First-principles data

Compound	Case	Method	Remark	Result
bare CoSi2(111), ending in a Si-Co-Si trilayer	ordered monolayer of the amine C10H6F17N (R-NH2 → RNH2*, R = 1H,1H,2H,2H-perfluorodecyl), 2-molecule cell, 2.34 molecules/nm²	r²SCAN+rVV10 on rev-vdW-DF2 geometries	this kind of calculation missed its lab check; such changes were mostly too negative	work function difference (coated minus uncoated) -1.60 eV
bare GaN(10-10)	ordered monolayer of the phosphonic acid C11H23O3P (R-PO(OH)2 → RPO3H* + H*, R = undec-10-enyl, H* on a surface anion), 4.06 molecules per nm², 2 per cell	r²SCAN+rVV10 on rev-vdW-DF2 geometries	this kind of calculation missed its lab check; such changes were mostly too negative; protons moved, so the layer isn't quite the equation's product	work function shift relative to the uncoated surface, from the vacuum potential step in the absence of band bending 0.87 eV